MnAl3 [Pm-3m], (221) surface
functional: r²SCAN
work function: 4.11 eV

aluminum antimonide (AlSb) [P6_3/mmc], (20-23)-oriented surface
functional: r²SCAN+rVV10
work function: 4.78 eV
expt.: AlSb (zincblende, F-43m): work function = 4.86 eV